First-principles data

At the r²SCAN level, a Zn atom (bonded to 4 O; 3.26 Å from the defect) at an O vacancy holding one H (charge +1; as H on metal; the missing O was bonded to 2 Ga and 1 Zn; nearest metals Ga at 1.7 Å, Zn at 1.8 Å, Ga at 3.0 Å, Zn at 3.3 Å and Ga at 3.5 Å) in gallium zinc oxide (amorphous, 2 Ga per 1 Zn) (remark: such values missed their lab check; a learned potential made the glass) shows a ⁶⁷Zn C_Q of 24.0 MHz and an asymmetry parameter η of the electric field gradient tensor of 0.18.

According to r²SCAN, a Zn atom (neighbours O at 1.90, 1.94 and 2.09 Å; H at 1.68 Å; nearest metal Zn at 3.04 Å; 1.68 Å from the defect) at an O vacancy holding one H (charge +1; as H on metal; the missing O was bonded to 1 Ga and 3 Zn; nearest metals Zn at 1.7 Å, Zn at 2.3 Å, Zn at 2.5 Å, Zn at 2.6 Å and Ga at 3.3 Å) in gallium zinc oxide (amorphous, 1 Ga per 2 Zn) (remark: such values missed their lab check; a learned potential made the glass; includes a lasting rearrangement of the glass; the sign means little, as η is near 1) has a ⁶⁷Zn C_Q of -19.8 MHz and an asymmetry parameter η of the electric field gradient tensor of 0.94.

According to HSE06 on r²SCAN geometries, a Zn atom (bonded to 4 O; 3.53 Å from the defect) at interstitial H (charge +1; as a hydroxyl; nearest metals Zn at 2.3 Å, Zn at 2.4 Å, In at 2.7 Å, Zn at 2.9 Å and Zn at 3.2 Å) in amorphous In-Zn oxide (In:Zn = 1:3) (remark: such values missed their lab check; a learned potential made the glass; includes a lasting rearrangement of the glass) has a ⁶⁷Zn C_Q of 19.0 MHz.

According to r²SCAN, a Zn atom (bonded to 5 O; 2.86 Å from the defect) at interstitial H (charge +1; as a hydroxyl; nearest metals Ga at 2.5 Å, Zn at 2.6 Å, Zn at 2.9 Å, Zn at 2.9 Å and Zn at 3.0 Å) in amorphous Ga-Zn oxide (Ga:Zn = 1:5) (remark: such values missed their lab check; a learned potential made the glass; the sign means little, as η is near 1) has a ⁶⁷Zn C_Q of -16.0 MHz and an asymmetry parameter η of the electric field gradient tensor of 0.95.

At the HSE06 on r²SCAN geometries level, a Zn atom (bonded to 3 O; to 5 O without the defect; 2.79 Å from the defect) at an O vacancy holding two H (charge +2; as one H on metal and a hydroxyl; the missing O was bonded to 2 Ga and 1 Zn; nearest metals Ga at 1.8 Å, Zn at 2.2 Å, Ga at 2.9 Å, Zn at 3.1 Å and Ga at 3.2 Å) in gallium zinc oxide (amorphous, 1 Ga per 1 Zn) (remark: such values missed their lab check; a learned potential made the glass) shows a ⁶⁷Zn C_Q of 54.5 MHz.

At the HSE06 on r²SCAN geometries level, a Zn atom (bonded to 4 O; 3.90 Å from the defect) at interstitial H (charge -1; as H on metal; nearest metals Zn at 1.7 Å, Zn at 1.7 Å, Zn at 1.7 Å, Zn at 3.3 Å and Zn at 3.4 Å) in indium zinc oxide (amorphous, 1 In per 5 Zn) (remark: such values missed their lab check; a learned potential made the glass; usually not the lowest form at this charge) shows a ⁶⁷Zn C_Q of 14.0 MHz.

At the r²SCAN level, a Zn atom (bonded to 4 O at 1.93 to 2.02 Å) in amorphous In-Ga-Zn oxide (In:Ga:Zn = 5:1:6) (defect-free, quenched sample 6) (remark: such values missed their lab check; a learned potential made the glass) shows a ⁶⁷Zn C_Q of 18.5 MHz and an asymmetry parameter η of the electric field gradient tensor of 0.56.

According to r²SCAN, a Zn atom (bonded to 4 O; to 3 O without the defect; 3.42 Å from the defect) at an O vacancy holding one H (charge +1; as H on metal; the missing O was bonded to 1 In and 3 Zn; nearest metals Zn at 1.9 Å, Zn at 2.0 Å, In at 2.3 Å, Zn at 2.6 Å and Zn at 3.4 Å) in indium zinc oxide (amorphous, 1 In per 2 Zn) (remark: such values missed their lab check; a learned potential made the glass) has a ⁶⁷Zn C_Q of 25.5 MHz and an asymmetry parameter η of the electric field gradient tensor of 0.26.